{"formula": "KClF6", "sg": "#148", "case": "+2.25% strain along [11-20], no Poisson relaxation", "xc": "r2SCAN meta-GGA", "static εr": 12.1}
{"formula": "K2PbBr4", "sg": "C2/m", "xc": "DFT (PBEsol)", "static εr": 10.7}
{"formula": "BeNaAgSiSe4", "sg": "#82", "case": "under uniaxial strain of -2.4% in the [110] direction", "xc": "DFT (PBEsol)", "static εr": 9.6}
{"formula": "Rb2AcLaSe4", "sg": "#10", "xc": "r2SCAN meta-GGA", "static εr": 11.4}